DFT results

* c-Si, H_i–Fe_i pair, total magnetization (μB): 3 for q = +2, 2 for q = +1, metastable minimum for q = +2: r2SCAN meta-GGA (remark: one charge would lose its carrier to a band; such barriers missed their lab check, and real ones can be far lower) classical hole capture barrier at charge +1 from the configuration coordinate diagram 0.46 eV